Relaxed structures from a DFT study of Ni at the coincidence interface of Cu(111) with Ta-terminated trigonal Ta2N(0001)

They can include metastable forms and reference structures, such as a clean host or a free molecule. Learned potentials proposed many of the starting structures, and made any amorphous part.

A slab (Cu91N18NiTa36), relaxed in r2SCAN with the first 31 atoms held:
146
Lattice="8.849 2.1896 0 -6.3207 6.5687 0 0 0 35.14" pbc="T T F"
N -0.431 1.711 12.709
N 2.533 2.427 12.674
N 5.499 3.151 12.709
N -2.539 3.864 12.709
N 0.419 4.607 12.664
N 3.376 5.342 12.664
N -4.642 6.074 12.674
N -1.684 6.795 12.674
N 1.262 7.536 12.664
Ta 1.276 1.212 13.966
Ta 4.213 1.922 13.966
Ta 7.211 2.633 14.022
Ta -0.839 3.453 14.022
Ta 2.1 4.133 13.972
Ta 5.005 4.83 14.022
Ta -2.961 5.592 13.966
Ta 0.01 6.317 13.972
Ta 2.946 7.035 13.972
Cu 0.289 0.513 16.234
Cu 1.651 2.758 16.191
Cu 4.101 3.126 16.234
Cu 0.535 4.931 16.152
Cu -4.488 5.143 16.191
Cu -1.862 5.087 16.234
Cu 3.038 5.28 16.152
Cu -3.371 7.288 16.15
Cu 1.484 7.273 16.152
Cu -0.956 7.393 16.191
Cu -0.789 2.671 16.403
Cu 6.509 2.981 16.403
Cu 5.657 5.264 16.403
Ni 7.164 2.664 4.802
Ta -2.118 2.222 6.441
Ta -6.281 6.549 6.445
Ta -0.453 7.991 6.445
Ta 0.845 2.916 6.502
Ta 3.787 3.643 6.501
Ta -1.266 5.099 6.512
Ta 1.687 5.824 6.506
Ta 4.636 6.56 6.513
Ta -3.371 7.289 6.512
N -0.43 1.687 7.746
N 5.488 3.152 7.746
N 1.261 7.544 7.746
N 2.527 2.427 7.784
N -2.532 3.9 7.801
N 0.424 4.609 7.786
N 3.371 5.339 7.786
N -4.616 6.066 7.801
N -1.701 6.788 7.801
Ta 1.261 1.206 9.043
Ta 4.217 1.937 9.043
Ta 7.163 2.666 9.008
Ta -0.843 3.392 9.047
Ta 2.108 4.126 9.048
Ta 5.059 4.854 9.047
Ta 0 6.317 9.045
Ta 2.947 7.048 9.045
Ta -2.95 5.585 9.06
Ta 0.84 2.906 11.398
Ta 3.796 3.634 11.4
Ta 6.743 4.367 11.416
Ta -1.267 5.095 11.405
Ta 1.686 5.827 11.39
Ta 4.638 6.553 11.404
Ta -3.371 7.291 11.396
Ta -0.421 8.023 11.395
Ta 2.53 8.753 11.396
Cu 2.962 2.171 18.296
Cu 7.943 2.168 18.34
Cu -0.8 4.318 18.339
Cu 1.741 4.353 18.256
Cu 4.237 4.428 18.339
Cu 0.381 6.518 18.255
Cu -4.634 6.571 18.297
Cu -2.118 6.551 18.297
Cu 2.936 6.612 18.257
Cu 0.467 2.126 18.389
Cu 5.411 2.167 18.389
Cu -3.347 4.432 18.39
Cu 6.743 4.368 18.468
Cu 1.685 5.824 20.332
Cu -0.831 1.436 20.44
Cu 1.703 1.439 20.412
Cu 4.2 1.433 20.412
Cu 0.439 3.635 20.392
Cu 2.953 3.632 20.372
Cu 5.464 3.63 20.439
Cu -2.105 3.651 20.44
Cu -3.375 5.843 20.413
Cu -0.846 5.822 20.373
Cu 4.204 5.84 20.392
Cu 0.413 7.998 20.391
Cu 2.949 8.019 20.373
Cu 0.421 5.094 22.439
Cu 2.942 5.088 22.438
Cu 1.686 7.272 22.438
Cu 0.426 0.703 22.472
Cu -0.841 2.902 22.476
Cu 1.685 2.9 22.46
Cu 4.203 2.896 22.473
Cu 6.74 2.893 22.476
Cu -4.639 5.089 22.46
Cu -2.108 5.098 22.473
Cu 5.471 5.091 22.476
Cu -3.374 7.279 22.485
Cu -0.846 7.277 22.461
Cu 0.418 2.168 24.531
Cu 2.942 2.172 24.536
Cu 5.471 2.171 24.532
Cu 8.003 2.164 24.525
Cu -3.375 4.361 24.531
Cu -0.844 4.363 24.524
Cu 1.679 4.361 24.515
Cu 4.204 4.361 24.525
Cu 6.737 4.359 24.533
Cu -4.639 6.546 24.536
Cu 0.418 6.55 24.515
Cu 2.944 6.548 24.515
Cu -2.11 6.552 24.536
Cu -0.85 1.431 26.584
Cu 1.678 1.432 26.591
Cu 4.206 1.435 26.591
Cu -2.112 3.624 26.584
Cu 0.415 3.623 26.581
Cu 2.939 3.624 26.584
Cu 5.468 3.625 26.584
Cu -3.377 5.812 26.591
Cu -0.847 5.814 26.584
Cu 1.678 5.813 26.577
Cu 4.205 5.814 26.582
Cu 0.414 8.002 26.582
Cu 2.943 8 26.584
Cu 0.413 0.7 28.628
Cu -0.85 2.89 28.624
Cu 1.677 2.891 28.627
Cu 4.206 2.892 28.628
Cu 6.734 2.891 28.624
Cu -4.642 5.08 28.628
Cu -2.112 5.081 28.627
Cu 0.415 5.08 28.623
Cu 2.942 5.081 28.624
Cu 5.471 5.082 28.625
Cu -3.378 7.27 28.632
Cu -0.849 7.271 28.626
Cu 1.678 7.269 28.624

A slab (Cu91N18NiTa36), relaxed in r2SCAN with the first 31 atoms held:
146
Lattice="8.849 2.1896 0 -6.3207 6.5687 0 0 0 35.14" pbc="T T F"
N -0.431 1.711 12.709
N 2.533 2.427 12.674
N 5.499 3.151 12.709
N -2.539 3.864 12.709
N 0.419 4.607 12.664
N 3.376 5.342 12.664
N -4.642 6.074 12.674
N -1.684 6.795 12.674
N 1.262 7.536 12.664
Ta 1.276 1.212 13.966
Ta 4.213 1.922 13.966
Ta 7.211 2.633 14.022
Ta -0.839 3.453 14.022
Ta 2.1 4.133 13.972
Ta 5.005 4.83 14.022
Ta -2.961 5.592 13.966
Ta 0.01 6.317 13.972
Ta 2.946 7.035 13.972
Cu 0.289 0.513 16.234
Cu 1.651 2.758 16.191
Cu 4.101 3.126 16.234
Cu 0.535 4.931 16.152
Cu -4.488 5.143 16.191
Cu -1.862 5.087 16.234
Cu 3.038 5.28 16.152
Cu -3.371 7.288 16.15
Cu 1.484 7.273 16.152
Cu -0.956 7.393 16.191
Cu -0.789 2.671 16.403
Cu 6.509 2.981 16.403
Cu 5.657 5.264 16.403
Ni -2.531 3.888 4.741
Ta 6.742 4.367 6.439
Ta -1.262 5.102 6.442
Ta 4.631 6.561 6.442
Ta 0.842 2.911 6.492
Ta 3.792 3.64 6.491
Ta 1.684 5.832 6.526
Ta -3.372 7.292 6.491
Ta -0.419 8.021 6.521
Ta 2.524 8.75 6.521
N -0.424 1.697 7.781
N 2.528 2.423 7.772
N 5.477 3.158 7.781
N -2.528 3.881 7.775
N 0.418 4.608 7.782
N 3.376 5.341 7.782
N -4.632 6.074 7.781
N -1.689 6.802 7.781
N 1.263 7.536 7.797
Ta 1.267 1.211 9.043
Ta 4.209 1.938 9.044
Ta 7.162 2.668 9.048
Ta -0.839 3.395 9.046
Ta 2.109 4.122 9.046
Ta 5.055 4.855 9.047
Ta -2.951 5.589 9.043
Ta -0.001 6.314 9.047
Ta 2.95 7.047 9.047
Ta 0.839 2.905 11.399
Ta 3.796 3.634 11.401
Ta 6.743 4.366 11.422
Ta -1.269 5.098 11.402
Ta 1.685 5.827 11.388
Ta 4.639 6.556 11.401
Ta -3.371 7.288 11.392
Ta -0.422 8.022 11.397
Ta 2.531 8.753 11.398
Cu 2.962 2.171 18.296
Cu 7.943 2.168 18.339
Cu -0.801 4.318 18.34
Cu 1.741 4.352 18.255
Cu 4.237 4.428 18.339
Cu 0.381 6.518 18.255
Cu -4.634 6.57 18.297
Cu -2.118 6.551 18.297
Cu 2.936 6.612 18.256
Cu 0.467 2.126 18.389
Cu 5.411 2.166 18.389
Cu -3.347 4.432 18.39
Cu 6.743 4.368 18.468
Cu 1.685 5.823 20.332
Cu -0.831 1.436 20.439
Cu 1.703 1.438 20.412
Cu 4.2 1.432 20.412
Cu 0.439 3.634 20.392
Cu 2.953 3.631 20.372
Cu 5.464 3.629 20.439
Cu -2.105 3.65 20.44
Cu -3.375 5.843 20.413
Cu -0.846 5.822 20.373
Cu 4.205 5.84 20.392
Cu 0.413 7.998 20.391
Cu 2.95 8.018 20.373
Cu 0.421 5.093 22.439
Cu 2.942 5.087 22.438
Cu 1.686 7.272 22.437
Cu 0.426 0.702 22.472
Cu -0.841 2.901 22.476
Cu 1.685 2.899 22.46
Cu 4.203 2.895 22.473
Cu 6.74 2.892 22.475
Cu -4.639 5.088 22.46
Cu -2.108 5.098 22.473
Cu 5.471 5.09 22.476
Cu -3.374 7.278 22.485
Cu -0.846 7.276 22.46
Cu 0.418 2.167 24.531
Cu 2.942 2.171 24.536
Cu 5.471 2.17 24.531
Cu 8.003 2.163 24.524
Cu -3.375 4.361 24.531
Cu -0.844 4.362 24.524
Cu 1.679 4.361 24.515
Cu 4.204 4.361 24.524
Cu 6.737 4.358 24.532
Cu -4.639 6.545 24.536
Cu 0.418 6.549 24.515
Cu 2.945 6.546 24.515
Cu -2.109 6.551 24.536
Cu -0.85 1.43 26.584
Cu 1.678 1.431 26.59
Cu 4.206 1.434 26.59
Cu -2.111 3.623 26.584
Cu 0.415 3.622 26.581
Cu 2.939 3.623 26.584
Cu 5.468 3.624 26.584
Cu -3.376 5.811 26.591
Cu -0.847 5.813 26.583
Cu 1.678 5.812 26.577
Cu 4.205 5.813 26.582
Cu 0.415 8.001 26.582
Cu 2.943 7.999 26.584
Cu 0.413 0.699 28.628
Cu -0.85 2.889 28.624
Cu 1.677 2.89 28.627
Cu 4.206 2.891 28.627
Cu 6.734 2.89 28.624
Cu -4.642 5.079 28.627
Cu -2.112 5.08 28.627
Cu 0.416 5.079 28.623
Cu 2.942 5.08 28.624
Cu 5.471 5.081 28.625
Cu -3.378 7.269 28.632
Cu -0.848 7.27 28.626
Cu 1.679 7.268 28.623

A slab (Cu90N18NiTa36), relaxed in r2SCAN with the first 31 atoms held:
145
Lattice="8.849 2.1896 0 -6.3207 6.5687 0 0 0 35.14" pbc="T T F"
N -0.431 1.711 12.709
N 2.533 2.427 12.674
N 5.499 3.151 12.709
N -2.539 3.864 12.709
N 0.419 4.607 12.664
N 3.376 5.342 12.664
N -4.642 6.074 12.674
N -1.684 6.795 12.674
N 1.262 7.536 12.664
Ta 1.276 1.212 13.966
Ta 4.213 1.922 13.966
Ta 7.211 2.633 14.022
Ta -0.839 3.453 14.022
Ta 2.1 4.133 13.972
Ta 5.005 4.83 14.022
Ta -2.961 5.592 13.966
Ta 0.01 6.317 13.972
Ta 2.946 7.035 13.972
Cu 0.289 0.513 16.234
Cu 1.651 2.758 16.191
Cu 4.101 3.126 16.234
Cu 0.535 4.931 16.152
Cu -4.488 5.143 16.191
Cu -1.862 5.087 16.234
Cu 3.038 5.28 16.152
Cu -3.371 7.288 16.15
Cu 1.484 7.273 16.152
Cu -0.956 7.393 16.191
Cu -0.789 2.671 16.403
Cu 6.509 2.981 16.403
Cu 5.657 5.264 16.403
Ta 0.84 2.912 6.503
Ta 3.793 3.642 6.503
Ta 6.741 4.372 6.499
Ta -1.265 5.1 6.503
Ta 1.685 5.832 6.508
Ta 4.635 6.56 6.503
Ta -3.372 7.291 6.502
Ta -0.421 8.022 6.503
Ta 2.526 8.752 6.502
N -0.424 1.694 7.779
N 2.528 2.423 7.778
N 5.479 3.155 7.779
N -2.528 3.881 7.779
N 0.419 4.611 7.78
N 3.374 5.343 7.78
N -4.635 6.073 7.778
N -1.686 6.803 7.778
N 1.263 7.536 7.78
Ta 1.264 1.208 9.039
Ta 4.214 1.937 9.039
Ta 7.163 2.667 9.043
Ta -0.843 3.396 9.043
Ta 2.108 4.127 9.042
Ta 5.057 4.857 9.043
Ta -2.95 5.586 9.039
Ta -0.001 6.315 9.042
Ta 2.949 7.047 9.041
Ta 0.839 2.905 11.396
Ta 3.797 3.634 11.398
Ta 6.742 4.368 11.417
Ta -1.269 5.096 11.397
Ta 1.685 5.828 11.388
Ta 4.641 6.555 11.396
Ta -3.371 7.287 11.389
Ta -0.422 8.023 11.396
Ta 2.53 8.753 11.397
Cu 2.962 2.17 18.296
Cu 7.943 2.167 18.34
Cu -0.801 4.317 18.34
Cu 1.741 4.351 18.255
Cu 4.237 4.428 18.339
Cu 0.382 6.517 18.256
Cu -4.634 6.569 18.298
Cu -2.118 6.551 18.297
Cu 2.937 6.611 18.256
Cu 0.467 2.126 18.389
Cu 5.412 2.166 18.389
Cu -3.347 4.431 18.39
Cu 6.743 4.367 18.468
Cu 1.686 5.821 20.331
Cu -0.831 1.435 20.44
Cu 1.703 1.437 20.413
Cu 4.2 1.431 20.412
Cu -2.104 3.649 20.44
Cu 0.439 3.633 20.392
Cu 2.953 3.63 20.373
Cu 5.463 3.628 20.439
Cu -3.374 5.842 20.413
Cu -0.846 5.821 20.373
Cu 4.205 5.839 20.391
Cu 0.413 7.997 20.392
Cu 2.949 8.017 20.372
Cu 0.422 5.092 22.438
Cu 2.943 5.086 22.437
Cu 1.686 7.271 22.436
Cu 0.425 0.701 22.471
Cu -0.84 2.901 22.476
Cu 1.686 2.897 22.463
Cu 4.204 2.894 22.474
Cu 6.739 2.891 22.477
Cu -4.639 5.089 22.459
Cu -2.107 5.099 22.475
Cu 5.472 5.09 22.475
Cu -3.373 7.278 22.486
Cu -0.846 7.276 22.462
Cu 0.42 2.166 24.529
Cu 2.95 2.166 24.543
Cu 5.465 2.164 24.538
Cu 8.002 2.161 24.523
Cu -3.374 4.361 24.529
Cu -0.844 4.362 24.522
Cu 1.682 4.358 24.514
Cu 4.205 4.36 24.521
Cu 6.737 4.356 24.531
Cu -4.639 6.545 24.532
Cu 0.419 6.546 24.511
Cu 2.945 6.545 24.513
Cu -2.11 6.557 24.542
Cu -0.845 1.428 26.581
Cu 1.69 1.431 26.585
Ni 4.208 1.432 26.594
Cu -2.112 3.619 26.58
Cu 0.416 3.624 26.578
Cu 2.946 3.614 26.579
Cu 5.465 3.612 26.579
Cu -3.371 5.818 26.585
Cu -0.853 5.82 26.578
Cu 1.679 5.811 26.573
Cu 4.207 5.811 26.578
Cu 0.406 7.999 26.576
Cu 2.944 7.998 26.58
Cu 0.419 0.699 28.623
Cu -0.847 2.889 28.621
Cu 1.676 2.893 28.622
Cu 4.209 2.886 28.604
Cu 6.741 2.891 28.62
Cu -4.639 5.079 28.622
Cu -2.111 5.074 28.622
Cu 0.416 5.082 28.618
Cu 2.944 5.078 28.618
Cu 5.471 5.077 28.619
Cu -3.372 7.271 28.609
Cu -0.851 7.271 28.604
Cu 1.679 7.268 28.618

A slab (Cu90N18NiTa36), relaxed in r2SCAN with the first 31 atoms held:
145
Lattice="8.849 2.1896 0 -6.3207 6.5687 0 0 0 35.14" pbc="T T F"
N -0.431 1.711 12.709
N 2.533 2.427 12.674
N 5.499 3.151 12.709
N -2.539 3.864 12.709
N 0.419 4.607 12.664
N 3.376 5.342 12.664
N -4.642 6.074 12.674
N -1.684 6.795 12.674
N 1.262 7.536 12.664
Ta 1.276 1.212 13.966
Ta 4.213 1.922 13.966
Ta 7.211 2.633 14.022
Ta -0.839 3.453 14.022
Ta 2.1 4.133 13.972
Ta 5.005 4.83 14.022
Ta -2.961 5.592 13.966
Ta 0.01 6.317 13.972
Ta 2.946 7.035 13.972
Cu 0.289 0.513 16.234
Cu 1.651 2.758 16.191
Cu 4.101 3.126 16.234
Cu 0.535 4.931 16.152
Cu -4.488 5.143 16.191
Cu -1.862 5.087 16.234
Cu 3.038 5.28 16.152
Cu -3.371 7.288 16.15
Cu 1.484 7.273 16.152
Cu -0.956 7.393 16.191
Cu -0.789 2.671 16.403
Cu 6.509 2.981 16.403
Cu 5.657 5.264 16.403
Ta 0.84 2.912 6.503
Ta 3.793 3.642 6.503
Ta 6.741 4.372 6.499
Ta -1.265 5.1 6.503
Ta 1.685 5.831 6.508
Ta 4.635 6.56 6.503
Ta -3.372 7.291 6.502
Ta -0.421 8.022 6.503
Ta 2.526 8.752 6.503
N -0.424 1.694 7.779
N 2.528 2.423 7.778
N 5.479 3.155 7.779
N -2.528 3.881 7.779
N 0.419 4.611 7.78
N 3.374 5.343 7.78
N -4.635 6.073 7.779
N -1.686 6.803 7.778
N 1.263 7.535 7.78
Ta 1.264 1.207 9.039
Ta 4.214 1.937 9.039
Ta 7.162 2.667 9.043
Ta -0.843 3.396 9.043
Ta 2.108 4.127 9.042
Ta 5.057 4.857 9.043
Ta -2.95 5.586 9.039
Ta -0.001 6.315 9.041
Ta 2.949 7.047 9.042
Ta 0.839 2.905 11.396
Ta 3.797 3.634 11.398
Ta 6.742 4.368 11.417
Ta -1.27 5.096 11.397
Ta 1.686 5.828 11.387
Ta 4.641 6.555 11.396
Ta -3.371 7.287 11.389
Ta -0.422 8.023 11.396
Ta 2.53 8.753 11.397
Cu 2.963 2.173 18.297
Cu 7.944 2.17 18.34
Cu -0.799 4.321 18.339
Cu 1.742 4.355 18.255
Cu 4.238 4.43 18.339
Cu 0.382 6.521 18.256
Cu -4.633 6.573 18.297
Cu -2.118 6.554 18.297
Cu 2.937 6.614 18.257
Cu 0.468 2.129 18.389
Cu 5.412 2.169 18.389
Cu -3.346 4.434 18.389
Cu 6.744 4.371 18.468
Cu 1.686 5.829 20.332
Cu -0.83 1.44 20.44
Cu 1.704 1.443 20.412
Cu 4.201 1.437 20.413
Cu 0.44 3.639 20.391
Cu 2.954 3.636 20.372
Cu 5.465 3.635 20.439
Cu -2.103 3.656 20.44
Cu -3.375 5.847 20.412
Cu -0.846 5.827 20.373
Cu 4.206 5.844 20.391
Cu 0.414 8.003 20.392
Cu 2.951 8.022 20.373
Cu 0.421 5.102 22.438
Cu 2.944 5.096 22.437
Cu 1.688 7.279 22.44
Cu 0.427 0.707 22.471
Cu -0.84 2.909 22.475
Cu 1.686 2.906 22.457
Cu 4.206 2.904 22.472
Cu 6.742 2.899 22.478
Cu -4.637 5.094 22.461
Cu -2.107 5.106 22.474
Cu 5.474 5.098 22.477
Cu -3.372 7.284 22.483
Cu -0.844 7.284 22.463
Cu 0.418 2.174 24.523
Cu 2.945 2.179 24.529
Cu 5.473 2.178 24.534
Cu 8.005 2.173 24.527
Cu -3.373 4.369 24.534
Cu -0.843 4.37 24.524
Cu 1.68 4.371 24.507
Cu 4.205 4.37 24.525
Cu 6.739 4.367 24.535
Cu -4.636 6.553 24.536
Cu -2.107 6.56 24.539
Cu 0.42 6.557 24.517
Cu 2.946 6.556 24.517
Cu -0.846 1.442 26.585
Cu 1.68 1.444 26.581
Cu 4.207 1.444 26.593
Cu -2.107 3.633 26.589
Cu 0.42 3.632 26.573
Cu 2.94 3.633 26.576
Cu 5.469 3.634 26.588
Cu -3.373 5.823 26.596
Cu -0.842 5.823 26.588
Cu 1.682 5.822 26.579
Cu 4.207 5.822 26.587
Cu 0.417 8.011 26.586
Cu 2.946 8.012 26.588
Ni 1.681 2.903 28.548
Cu 0.427 0.726 28.63
Cu 2.935 0.728 28.635
Cu -0.828 2.904 28.627
Cu 4.192 2.906 28.63
Cu 6.74 2.905 28.625
Cu -4.64 5.09 28.631
Cu -2.108 5.094 28.63
Cu 0.426 5.076 28.625
Cu 2.937 5.076 28.627
Cu 5.475 5.092 28.628
Cu -0.848 7.283 28.627
Cu 1.682 7.278 28.625

A slab (Cu90N18NiTa36), relaxed in r2SCAN with the first 31 atoms held:
145
Lattice="8.849 2.1896 0 -6.3207 6.5687 0 0 0 35.14" pbc="T T F"
N -0.431 1.711 12.709
N 2.533 2.427 12.674
N 5.499 3.151 12.709
N -2.539 3.864 12.709
N 0.419 4.607 12.664
N 3.376 5.342 12.664
N -4.642 6.074 12.674
N -1.684 6.795 12.674
N 1.262 7.536 12.664
Ta 1.276 1.212 13.966
Ta 4.213 1.922 13.966
Ta 7.211 2.633 14.022
Ta -0.839 3.453 14.022
Ta 2.1 4.133 13.972
Ta 5.005 4.83 14.022
Ta -2.961 5.592 13.966
Ta 0.01 6.317 13.972
Ta 2.946 7.035 13.972
Cu 0.289 0.513 16.234
Cu 1.651 2.758 16.191
Cu 4.101 3.126 16.234
Cu 0.535 4.931 16.152
Cu -4.488 5.143 16.191
Cu -1.862 5.087 16.234
Cu 3.038 5.28 16.152
Cu -3.371 7.288 16.15
Cu 1.484 7.273 16.152
Cu -0.956 7.393 16.191
Cu -0.789 2.671 16.403
Cu 6.509 2.981 16.403
Cu 5.657 5.264 16.403
Ni 2.526 2.427 4.742
Ta 0.837 2.911 6.442
Ta 3.796 3.643 6.442
Ta -3.371 7.288 6.442
Ta 6.741 4.373 6.517
Ta -1.267 5.098 6.52
Ta 1.684 5.833 6.497
Ta 4.637 6.559 6.521
Ta -0.42 8.021 6.491
Ta 2.525 8.75 6.491
N -0.422 1.692 7.781
N 2.528 2.423 7.775
N 5.478 3.152 7.781
N -2.528 3.881 7.796
N 0.422 4.611 7.782
N 3.371 5.341 7.782
N -4.638 6.076 7.78
N -1.685 6.806 7.78
N 1.263 7.535 7.773
Ta 1.261 1.205 9.042
Ta 4.217 1.936 9.043
Ta 7.163 2.662 9.047
Ta -0.842 3.396 9.048
Ta 2.107 4.129 9.046
Ta 5.056 4.856 9.049
Ta -2.951 5.587 9.044
Ta 0.003 6.318 9.046
Ta 2.944 7.048 9.046
Ta 0.837 2.906 11.401
Ta 3.798 3.635 11.403
Ta 6.743 4.367 11.417
Ta -1.269 5.097 11.398
Ta 1.686 5.828 11.39
Ta 4.64 6.556 11.397
Ta -3.371 7.286 11.394
Ta -0.422 8.023 11.4
Ta 2.53 8.753 11.4
Cu 2.963 2.169 18.296
Cu 7.944 2.165 18.338
Cu -0.801 4.316 18.341
Cu 1.741 4.35 18.255
Cu 4.237 4.427 18.34
Cu -2.118 6.549 18.298
Cu 0.381 6.516 18.255
Cu -4.633 6.569 18.298
Cu 2.936 6.61 18.256
Cu 0.467 2.123 18.389
Cu 5.412 2.164 18.388
Cu -3.348 4.43 18.391
Cu 6.743 4.366 18.468
Cu 1.685 5.819 20.331
Cu -0.831 1.431 20.438
Cu 1.704 1.436 20.413
Cu 4.2 1.43 20.411
Cu -2.105 3.646 20.441
Cu 0.439 3.629 20.392
Cu 2.951 3.628 20.373
Cu 5.462 3.626 20.439
Cu -3.374 5.84 20.414
Cu -0.846 5.817 20.372
Cu 4.204 5.837 20.393
Cu 0.413 7.994 20.39
Cu 2.95 8.016 20.373
Cu 0.422 5.088 22.438
Cu 2.94 5.085 22.439
Cu 1.687 7.27 22.434
Cu 0.427 0.702 22.471
Cu -0.839 2.896 22.477
Cu 1.684 2.896 22.468
Cu 4.2 2.892 22.473
Cu 6.739 2.889 22.472
Cu -4.638 5.087 22.46
Cu -2.106 5.093 22.474
Cu 5.47 5.086 22.477
Cu -3.372 7.277 22.486
Cu -0.845 7.272 22.457
Cu 0.421 2.163 24.541
Cu 2.94 2.167 24.546
Cu 5.468 2.163 24.524
Cu 8.004 2.161 24.518
Cu -3.374 4.356 24.528
Cu -0.838 4.352 24.521
Cu 1.68 4.353 24.524
Cu 4.197 4.353 24.522
Cu 6.736 4.351 24.53
Cu -4.637 6.548 24.535
Cu -2.106 6.546 24.533
Cu 0.421 6.542 24.507
Cu 2.944 6.543 24.512
Cu -0.843 1.428 26.582
Cu 1.679 1.45 26.627
Cu 4.199 1.431 26.588
Cu -2.108 3.621 26.573
Cu 0.434 3.606 26.615
Cu 2.921 3.607 26.619
Cu 5.465 3.62 26.57
Cu -3.379 5.807 26.581
Cu -0.845 5.803 26.569
Cu 1.681 5.799 26.574
Cu 4.208 5.805 26.572
Cu 0.415 7.995 26.566
Cu 2.947 7.996 26.57
Cu 0.401 0.672 28.595
Cu -0.872 2.883 28.592
Cu 4.232 2.885 28.594
Cu 6.742 2.885 28.618
Cu -4.636 5.082 28.623
Cu -2.106 5.067 28.623
Cu 0.407 5.096 28.589
Cu 2.956 5.098 28.592
Cu 5.464 5.075 28.62
Cu -3.362 7.242 28.601
Cu -0.85 7.27 28.62
Cu 1.676 7.258 28.617
